{"compound": "gas-phase ligand exchange Ir(C2H4)2Cp + AlH3 → IrH(C2H4)2 + AlH2Cp", "method": "transition-state theory with Eckart tunneling on PBE0-D3(BJ)//ωB97X-D3(BJ)", "remark": "not checked against measurements; one step's saddle wasn't found in DFT", "log10 k at 100 °C (high-pressure limit, k in cm³ molecule⁻¹ s⁻¹)": -20.7, "log10 k at 200 °C (high-pressure limit, k in cm³ molecule⁻¹ s⁻¹)": -17.8, "log10 k at 300 °C (high-pressure limit, k in cm³ molecule⁻¹ s⁻¹)": -16.6, "log10 k at 400 °C (high-pressure limit, k in cm³ molecule⁻¹ s⁻¹)": -16.0}
{"compound": "the gas-phase oxygen transfer RhCp + N2O → RhOCp + N2", "method": "transition-state theory with Eckart tunneling on r2SCAN-D4//ωB97X-D3(BJ)", "remark": "the same calculation in ωB97M-V missed its lab check on rates; needs a change of spin, so may be far slower; overstated, as the saddle lies below the reactants", "common logarithm of the limiting high-pressure second-order rate constant in cm³/(molecule·s) at 100 °C via the triplet pathway": -9.4, "common logarithm of the limiting high-pressure second-order rate constant in cm³/(molecule·s) at 200 °C via the triplet pathway": -9.4, "common logarithm of the limiting high-pressure second-order rate constant in cm³/(molecule·s) at 300 °C via the triplet pathway": -9.3, "common logarithm of the limiting high-pressure second-order rate constant in cm³/(molecule·s) at 400 °C via the triplet pathway": -9.3}
{"compound": "gas-phase protolysis Pt(MeCp)(CH3)3 + HCOOH → Pt(HCOO)(CH3)3 + MeCpH", "system": "MeCpH: 1-methylcyclopentadiene", "method": "transition-state theory with Eckart tunneling on PBE0-D3(BJ)//ωB97X-D3(BJ)", "remark": "the same calculation in ωB97M-V missed its lab check on rates", "log10 k at 100 °C (high-pressure limit, k in cm³ molecule⁻¹ s⁻¹)": -24.2, "log10 k at 200 °C (high-pressure limit, k in cm³ molecule⁻¹ s⁻¹)": -22.3, "log10 k at 300 °C (high-pressure limit, k in cm³ molecule⁻¹ s⁻¹)": -21.1, "log10 k at 400 °C (high-pressure limit, k in cm³ molecule⁻¹ s⁻¹)": -20.2}
{"compound": "silylation channel of the gas-phase SiH3N(CH3)2 + SiH4 reaction leading to Si2H6 + HN(CH3)2", "method": "transition-state theory with Eckart tunneling on r2SCAN-D4//ωB97X-D3(BJ)", "remark": "not checked against measurements", "log10 k at 100 °C (high-pressure limit, k in cm³ molecule⁻¹ s⁻¹)": -35.6, "log10 k at 200 °C (high-pressure limit, k in cm³ molecule⁻¹ s⁻¹)": -30.7, "log10 k at 300 °C (high-pressure limit, k in cm³ molecule⁻¹ s⁻¹)": -27.5, "log10 k at 400 °C (high-pressure limit, k in cm³ molecule⁻¹ s⁻¹)": -25.2}
{"compound": "gas-phase reaction WCl5 + HOSiH2OSiH2OH → W(OSiH2OSiH2OH)Cl4 + HCl", "system": "path: proton relay through the neighboring OH; second reactant: a molecular model of a pair of neighbouring silanols; surface modeled: silica", "method": "transition-state theory with Eckart tunneling on ωB97M-V//ωB97X-D3(BJ)", "remark": "not checked against measurements; the direct proton transfer may be lower; overstated, as the saddle lies below the reactants; strong spin-orbit coupling is left out", "log10 k at 100 °C (high-pressure limit, k in cm³ molecule⁻¹ s⁻¹)": -11.5, "log10 k at 200 °C (high-pressure limit, k in cm³ molecule⁻¹ s⁻¹)": -12.6, "log10 k at 300 °C (high-pressure limit, k in cm³ molecule⁻¹ s⁻¹)": -13.3, "log10 k at 400 °C (high-pressure limit, k in cm³ molecule⁻¹ s⁻¹)": -13.7}
{"compound": "the gas-phase ligand exchange MoO2Br2 + SiH2I2 → MoO2BrI + SiH2BrI", "method": "transition-state theory with Eckart tunneling on r2SCAN-D4//ωB97X-D3(BJ)", "remark": "not checked against measurements", "log10 k at 100 °C (high-pressure limit, k in cm³ molecule⁻¹ s⁻¹)": -29.6, "log10 k at 200 °C (high-pressure limit, k in cm³ molecule⁻¹ s⁻¹)": -26.6, "log10 k at 300 °C (high-pressure limit, k in cm³ molecule⁻¹ s⁻¹)": -24.7, "log10 k at 400 °C (high-pressure limit, k in cm³ molecule⁻¹ s⁻¹)": -23.3}
{"compound": "vapor-phase conversion of Co(CO)3 into CoHCl(CO)3 via HCl oxidative addition", "method": "transition-state theory with Eckart tunneling on CCSD(T)//ωB97X-D3(BJ)", "remark": "the same calculation in ωB97M-V missed its lab check on rates; overstated, as the saddle lies below the reactants; may be far slower at low pressure; its basis overbinds saddles with such heavy atoms, so the barrier is probably too low", "log10 k at 100 °C (high-pressure limit, k in cm³ molecule⁻¹ s⁻¹)": -9.5, "log10 k at 200 °C (high-pressure limit, k in cm³ molecule⁻¹ s⁻¹)": -9.7, "log10 k at 300 °C (high-pressure limit, k in cm³ molecule⁻¹ s⁻¹)": -9.9, "log10 k at 400 °C (high-pressure limit, k in cm³ molecule⁻¹ s⁻¹)": -10.1}
{"compound": "the gas-phase oxidative addition Rh(acac)(cod) + H2 → RhH2(acac)(cod)", "system": "acac: acetylacetonate, cod: 1,5-cyclooctadiene", "method": "transition-state theory with Eckart tunneling on PBE0-D3(BJ)//ωB97X-D3(BJ)", "remark": "the same calculation in ωB97M-V missed its lab check on rates; may be far slower at low pressure", "log10 k at 100 °C (high-pressure limit, k in cm³ molecule⁻¹ s⁻¹)": -23.3, "log10 k at 200 °C (high-pressure limit, k in cm³ molecule⁻¹ s⁻¹)": -20.9, "log10 k at 300 °C (high-pressure limit, k in cm³ molecule⁻¹ s⁻¹)": -19.3, "log10 k at 400 °C (high-pressure limit, k in cm³ molecule⁻¹ s⁻¹)": -18.2}
{"compound": "gas-phase abstraction Rh(cod)Cp + OH → Rh(cyclo[CH2CH2CHCHCH2CHCHCH])Cp + H2O", "system": "cod: 1,5-cyclooctadiene", "method": "transition-state theory with Eckart tunneling on r2SCAN-D4//ωB97X-D3(BJ)", "remark": "not checked against measurements", "log10 k at 100 °C (high-pressure limit, k in cm³ molecule⁻¹ s⁻¹)": -10.8, "log10 k at 200 °C (high-pressure limit, k in cm³ molecule⁻¹ s⁻¹)": -11.3, "log10 k at 300 °C (high-pressure limit, k in cm³ molecule⁻¹ s⁻¹)": -11.5, "log10 k at 400 °C (high-pressure limit, k in cm³ molecule⁻¹ s⁻¹)": -11.7}
{"compound": "the gas-phase silylation Ru(acac)2(CO)2 + SiH4 → Ru(SiH3)(acac)(CO)2 + Hacac", "system": "Hacac: acetylacetone (enol), acac: acetylacetonate", "method": "transition-state theory with Eckart tunneling on PBE0-D3(BJ)//ωB97X-D3(BJ)", "remark": "not checked against measurements; part of the path wasn't followed, so the barrier may be higher", "log10 k at 100 °C (high-pressure limit, k in cm³ molecule⁻¹ s⁻¹)": -24.5, "log10 k at 200 °C (high-pressure limit, k in cm³ molecule⁻¹ s⁻¹)": -22.1, "log10 k at 300 °C (high-pressure limit, k in cm³ molecule⁻¹ s⁻¹)": -20.5, "log10 k at 400 °C (high-pressure limit, k in cm³ molecule⁻¹ s⁻¹)": -19.4}
{"compound": "gas-phase abstraction Pt(MeCp)(CH3)3 + H → Pt(cyclo[C(CH2)CHCHCHCH])(CH3)3 + H2", "method": "transition-state theory with Eckart tunneling on PBE0-D3(BJ)//ωB97X-D3(BJ)", "remark": "not checked against measurements", "log10 k at 100 °C (high-pressure limit, k in cm³ molecule⁻¹ s⁻¹)": -12.6, "log10 k at 200 °C (high-pressure limit, k in cm³ molecule⁻¹ s⁻¹)": -12.2, "log10 k at 300 °C (high-pressure limit, k in cm³ molecule⁻¹ s⁻¹)": -11.9, "log10 k at 400 °C (high-pressure limit, k in cm³ molecule⁻¹ s⁻¹)": -11.7}
{"compound": "the gas-phase ligand exchange Ni(CH2CHCH2)Cp + AlH3 → NiH(CH2CHCH2) + AlH2Cp", "method": "transition-state theory with Eckart tunneling on ωB97M-V//ωB97X-D3(BJ)", "remark": "not checked against measurements; in ωB97M-V at 300 °C it's limited by the products' separation, so only an upper bound; overstated, as the saddle lies below the reactants", "log10 k at 100 °C (high-pressure limit, k in cm³ molecule⁻¹ s⁻¹)": -22.8, "log10 k at 200 °C (high-pressure limit, k in cm³ molecule⁻¹ s⁻¹)": -19.5, "log10 k at 300 °C (high-pressure limit, k in cm³ molecule⁻¹ s⁻¹)": -17.3, "log10 k at 400 °C (high-pressure limit, k in cm³ molecule⁻¹ s⁻¹)": -15.7}
{"compound": "gas-phase reaction between SiH2Cl2 and SiCl3 yielding SiH2Cl and SiCl4 by abstraction", "method": "transition-state theory with Eckart tunneling on PW6B95-D3(BJ)//ωB97X-D3(BJ)", "log10 k at 100 °C (high-pressure limit, k in cm³ molecule⁻¹ s⁻¹)": -22.6, "log10 k at 200 °C (high-pressure limit, k in cm³ molecule⁻¹ s⁻¹)": -20.7, "log10 k at 300 °C (high-pressure limit, k in cm³ molecule⁻¹ s⁻¹)": -19.4, "log10 k at 400 °C (high-pressure limit, k in cm³ molecule⁻¹ s⁻¹)": -18.5}
{"compound": "the gas-phase ligand exchange SiF4 + BH3 → SiHF3 + BH2F", "method": "transition-state theory with Eckart tunneling on PBE0-D3(BJ)//ωB97X-D3(BJ)", "remark": "not checked against measurements", "log10 k at 100 °C (high-pressure limit, k in cm³ molecule⁻¹ s⁻¹)": -19.9, "log10 k at 200 °C (high-pressure limit, k in cm³ molecule⁻¹ s⁻¹)": -18.3, "log10 k at 300 °C (high-pressure limit, k in cm³ molecule⁻¹ s⁻¹)": -17.3, "log10 k at 400 °C (high-pressure limit, k in cm³ molecule⁻¹ s⁻¹)": -16.6}
{"compound": "the gas-phase reaction WF6 + SiH3NHSiH3 → W(N(SiH3)2)F5 + HF", "system": "second reactant: a molecular model of an imide bridge; surface modeled: silicon nitride", "method": "transition-state theory with Eckart tunneling on PW6B95-D3(BJ)//ωB97X-D3(BJ)", "remark": "not checked against measurements", "log10 k at 100 °C (high-pressure limit, k in cm³ molecule⁻¹ s⁻¹)": -30.4, "log10 k at 200 °C (high-pressure limit, k in cm³ molecule⁻¹ s⁻¹)": -27.2, "log10 k at 300 °C (high-pressure limit, k in cm³ molecule⁻¹ s⁻¹)": -25.1, "log10 k at 400 °C (high-pressure limit, k in cm³ molecule⁻¹ s⁻¹)": -23.6}
{"compound": "the gas-phase silylation TiI4 + SiH2Cl2 → Ti(SiHCl2)I3 + HI", "method": "transition-state theory with Eckart tunneling on CCSD(T)//ωB97X-D3(BJ)", "remark": "not checked against measurements; its basis overbinds saddles with such heavy atoms, so the barrier is probably too low", "log10 k at 100 °C (high-pressure limit, k in cm³ molecule⁻¹ s⁻¹)": -41.6, "log10 k at 200 °C (high-pressure limit, k in cm³ molecule⁻¹ s⁻¹)": -35.7, "log10 k at 300 °C (high-pressure limit, k in cm³ molecule⁻¹ s⁻¹)": -31.8, "log10 k at 400 °C (high-pressure limit, k in cm³ molecule⁻¹ s⁻¹)": -29.1}
{"compound": "gas-phase oxidative addition MoCp2 + CH4 → MoH(CH3)Cp2", "method": "transition-state theory with Eckart tunneling on r2SCAN-D4//ωB97X-D3(BJ)", "remark": "the same calculation in ωB97M-V missed its lab check on rates; needs a change of spin, so may be far slower; may be far slower at low pressure", "log10 of the singlet-channel high-pressure limiting rate coefficient in cm³ molecule⁻¹ s⁻¹ at 100 °C": -21.7, "log10 of the singlet-channel high-pressure limiting rate coefficient in cm³ molecule⁻¹ s⁻¹ at 200 °C": -20.1, "log10 of the singlet-channel high-pressure limiting rate coefficient in cm³ molecule⁻¹ s⁻¹ at 300 °C": -19.0, "log10 of the singlet-channel high-pressure limiting rate coefficient in cm³ molecule⁻¹ s⁻¹ at 400 °C": -18.2}
{"compound": "vapor-phase conversion of Mo(CO)5 into MoH(CH3)(CO)5 via CH4 oxidative addition", "method": "transition-state theory with Eckart tunneling on r2SCAN-D4//ωB97X-D3(BJ)", "remark": "the same calculation in ωB97M-V missed its lab check on rates; may be far slower at low pressure", "log10 k at 100 °C (high-pressure limit, k in cm³ molecule⁻¹ s⁻¹)": -27.6, "log10 k at 200 °C (high-pressure limit, k in cm³ molecule⁻¹ s⁻¹)": -24.3, "log10 k at 300 °C (high-pressure limit, k in cm³ molecule⁻¹ s⁻¹)": -22.1, "log10 k at 400 °C (high-pressure limit, k in cm³ molecule⁻¹ s⁻¹)": -20.6}
{"compound": "abstraction reaction VCl4 + H → VCl3 + HCl in the gas phase", "method": "transition-state theory with Eckart tunneling on CCSD(T)//ωB97X-D3(BJ)", "remark": "not checked against measurements; its basis overbinds saddles with such heavy atoms, so the barrier is probably too low", "log10 k at 100 °C (high-pressure limit, k in cm³ molecule⁻¹ s⁻¹)": -12.3, "log10 k at 200 °C (high-pressure limit, k in cm³ molecule⁻¹ s⁻¹)": -11.8, "log10 k at 300 °C (high-pressure limit, k in cm³ molecule⁻¹ s⁻¹)": -11.5, "log10 k at 400 °C (high-pressure limit, k in cm³ molecule⁻¹ s⁻¹)": -11.2}
{"compound": "gas-phase protolysis Pt(CH3)2(cod) + CH3OH → Pt(CH3O)(CH3)(cod) + CH4", "system": "cod: 1,5-cyclooctadiene", "method": "transition-state theory with Eckart tunneling on PBE0-D3(BJ)//ωB97X-D3(BJ)", "remark": "the same calculation in ωB97M-V missed its lab check on rates", "log10 k at 100 °C (high-pressure limit, k in cm³ molecule⁻¹ s⁻¹)": -31.2, "log10 k at 200 °C (high-pressure limit, k in cm³ molecule⁻¹ s⁻¹)": -27.9, "log10 k at 300 °C (high-pressure limit, k in cm³ molecule⁻¹ s⁻¹)": -25.7, "log10 k at 400 °C (high-pressure limit, k in cm³ molecule⁻¹ s⁻¹)": -24.1}
{"compound": "gas-phase ligand-exchange pathway from SiH3N(CH3)2 + Al(CH3)3 to SiH2(CH3)(N(CH3)2) + AlH(CH3)2", "method": "transition-state theory with Eckart tunneling on CCSD(T)//ωB97X-D3(BJ)", "remark": "not checked against measurements", "log10 k at 100 °C (high-pressure limit, k in cm³ molecule⁻¹ s⁻¹)": -24.1, "log10 k at 200 °C (high-pressure limit, k in cm³ molecule⁻¹ s⁻¹)": -22.4, "log10 k at 300 °C (high-pressure limit, k in cm³ molecule⁻¹ s⁻¹)": -21.2, "log10 k at 400 °C (high-pressure limit, k in cm³ molecule⁻¹ s⁻¹)": -20.4}
{"compound": "the gas-phase protolysis Ir(acac)(CO)2 + HN(CH3)2 → Ir(N(CH3)2)(CO)2 + Hacac", "system": "Hacac: acetylacetone (enol), acac: acetylacetonate", "method": "transition-state theory with Eckart tunneling on PW6B95-D3(BJ)//ωB97X-D3(BJ)", "remark": "the same calculation in ωB97M-V missed its lab check on rates; a lower saddle may exist", "log10 k at 100 °C (high-pressure limit, k in cm³ molecule⁻¹ s⁻¹)": -28.6, "log10 k at 200 °C (high-pressure limit, k in cm³ molecule⁻¹ s⁻¹)": -25.6, "log10 k at 300 °C (high-pressure limit, k in cm³ molecule⁻¹ s⁻¹)": -23.7, "log10 k at 400 °C (high-pressure limit, k in cm³ molecule⁻¹ s⁻¹)": -22.3}
{"compound": "vapor-phase conversion of IrCl(CO)3 into IrH(SiH3)Cl(CO)3 via SiH4 oxidative addition", "method": "transition-state theory with Eckart tunneling on CCSD(T)//ωB97X-D3(BJ)", "remark": "the same calculation in ωB97M-V missed its lab check on rates; may be far slower at low pressure; its basis overbinds saddles with such heavy atoms, so the barrier is probably too low", "log10 k at 100 °C (high-pressure limit, k in cm³ molecule⁻¹ s⁻¹)": -15.5, "log10 k at 200 °C (high-pressure limit, k in cm³ molecule⁻¹ s⁻¹)": -15.0, "log10 k at 300 °C (high-pressure limit, k in cm³ molecule⁻¹ s⁻¹)": -14.6, "log10 k at 400 °C (high-pressure limit, k in cm³ molecule⁻¹ s⁻¹)": -14.3}
{"compound": "gas-phase ligand exchange MoH2Cp2 + Al(C2H5)3 → MoH(C2H5)Cp2 + AlH(C2H5)2", "method": "transition-state theory with Eckart tunneling on PW6B95-D3(BJ)//ωB97X-D3(BJ)", "remark": "not checked against measurements", "log10 k at 100 °C (high-pressure limit, k in cm³ molecule⁻¹ s⁻¹)": -33.6, "log10 k at 200 °C (high-pressure limit, k in cm³ molecule⁻¹ s⁻¹)": -29.9, "log10 k at 300 °C (high-pressure limit, k in cm³ molecule⁻¹ s⁻¹)": -27.5, "log10 k at 400 °C (high-pressure limit, k in cm³ molecule⁻¹ s⁻¹)": -25.7}
{"compound": "the gas-phase abstraction ZrCl4 + SiH3 → ZrCl3 + SiH3Cl", "method": "transition-state theory with Eckart tunneling on r2SCAN-D4//ωB97X-D3(BJ)", "remark": "not checked against measurements", "log10 k at 100 °C (high-pressure limit, k in cm³ molecule⁻¹ s⁻¹)": -14.8, "log10 k at 200 °C (high-pressure limit, k in cm³ molecule⁻¹ s⁻¹)": -14.2, "log10 k at 300 °C (high-pressure limit, k in cm³ molecule⁻¹ s⁻¹)": -13.9, "log10 k at 400 °C (high-pressure limit, k in cm³ molecule⁻¹ s⁻¹)": -13.6}
{"compound": "silylation channel of the gas-phase SiH2Cl2 + Si2Cl6 reaction leading to SiHCl2SiCl3 + SiHCl3", "method": "transition-state theory with Eckart tunneling on PW6B95-D3(BJ)//ωB97X-D3(BJ)", "remark": "not checked against measurements", "log10 k at 100 °C (high-pressure limit, k in cm³ molecule⁻¹ s⁻¹)": -50.9, "log10 k at 200 °C (high-pressure limit, k in cm³ molecule⁻¹ s⁻¹)": -43.4, "log10 k at 300 °C (high-pressure limit, k in cm³ molecule⁻¹ s⁻¹)": -38.4, "log10 k at 400 °C (high-pressure limit, k in cm³ molecule⁻¹ s⁻¹)": -34.9}
{"compound": "gas-phase addition of SiH4 to MoO2Br2 to form MoO(SiH3)(OH)Br2", "method": "transition-state theory with Eckart tunneling on ωB97M-V//ωB97X-D3(BJ)", "remark": "not checked against measurements; may be far slower at low pressure", "log10 k at 100 °C (high-pressure limit, k in cm³ molecule⁻¹ s⁻¹)": -37.4, "log10 k at 200 °C (high-pressure limit, k in cm³ molecule⁻¹ s⁻¹)": -32.5, "log10 k at 300 °C (high-pressure limit, k in cm³ molecule⁻¹ s⁻¹)": -29.1, "log10 k at 400 °C (high-pressure limit, k in cm³ molecule⁻¹ s⁻¹)": -26.6}
{"compound": "the gas-phase reaction RuO4 + SiH3OH → RuO3(OSiH3)(OH)", "system": "second reactant: a molecular model of a lone silanol, in its smallest model; surface modeled: silica", "method": "transition-state theory with Eckart tunneling on ωB97M-V//ωB97X-D3(BJ)", "remark": "not checked against measurements", "log10 k at 100 °C (high-pressure limit, k in cm³ molecule⁻¹ s⁻¹)": -30.7, "log10 k at 200 °C (high-pressure limit, k in cm³ molecule⁻¹ s⁻¹)": -27.2, "log10 k at 300 °C (high-pressure limit, k in cm³ molecule⁻¹ s⁻¹)": -24.9, "log10 k at 400 °C (high-pressure limit, k in cm³ molecule⁻¹ s⁻¹)": -23.2}
{"compound": "gas-phase reaction of MoCl5 with CH3CH(CH3)OH to form Mo(CH3CH(CH3)O)Cl4 by proton transfer and HCl elimination", "method": "transition-state theory with Eckart tunneling on PW6B95-D3(BJ)//ωB97X-D3(BJ)", "remark": "the same calculation in ωB97M-V missed its lab check on rates", "log10 k at 100 °C (high-pressure limit, k in cm³ molecule⁻¹ s⁻¹)": -15.4, "log10 k at 200 °C (high-pressure limit, k in cm³ molecule⁻¹ s⁻¹)": -15.4, "log10 k at 300 °C (high-pressure limit, k in cm³ molecule⁻¹ s⁻¹)": -15.4, "log10 k at 400 °C (high-pressure limit, k in cm³ molecule⁻¹ s⁻¹)": -15.4}
{"compound": "the gas-phase protolysis SiF4 + HI → SiF3I + HF", "method": "transition-state theory with Eckart tunneling on ωB97M-V//ωB97X-D3(BJ)", "remark": "this method missed its lab check on rates", "log10 k at 100 °C (high-pressure limit, k in cm³ molecule⁻¹ s⁻¹)": -37.2, "log10 k at 200 °C (high-pressure limit, k in cm³ molecule⁻¹ s⁻¹)": -32.0, "log10 k at 300 °C (high-pressure limit, k in cm³ molecule⁻¹ s⁻¹)": -28.5, "log10 k at 400 °C (high-pressure limit, k in cm³ molecule⁻¹ s⁻¹)": -26.0}
{"compound": "gas-phase oxidative addition Rh(C2H4)Cp + H2O → RhH(C2H4)Cp(OH)", "method": "transition-state theory with Eckart tunneling on ωB97M-V//ωB97X-D3(BJ)", "remark": "this method missed its lab check on rates; may be far slower at low pressure", "log10 k at 100 °C (high-pressure limit, k in cm³ molecule⁻¹ s⁻¹)": -19.0, "log10 k at 200 °C (high-pressure limit, k in cm³ molecule⁻¹ s⁻¹)": -17.9, "log10 k at 300 °C (high-pressure limit, k in cm³ molecule⁻¹ s⁻¹)": -17.1, "log10 k at 400 °C (high-pressure limit, k in cm³ molecule⁻¹ s⁻¹)": -16.5}
{"compound": "the gas-phase protolysis Ru(EtCp)(dmpd) + HI → Ru(EtCp)I + Hdmpd", "system": "Hdmpd: 2,4-dimethyl-1,3-pentadiene, dmpd: 2,4-dimethylpentadienyl", "method": "transition-state theory with Eckart tunneling on r2SCAN-D4//ωB97X-D3(BJ)", "remark": "the same calculation in ωB97M-V missed its lab check on rates; a far lower saddle may exist", "log10 k at 100 °C (high-pressure limit, k in cm³ molecule⁻¹ s⁻¹)": -17.3, "log10 k at 200 °C (high-pressure limit, k in cm³ molecule⁻¹ s⁻¹)": -15.2, "log10 k at 300 °C (high-pressure limit, k in cm³ molecule⁻¹ s⁻¹)": -14.8, "log10 k at 400 °C (high-pressure limit, k in cm³ molecule⁻¹ s⁻¹)": -14.7}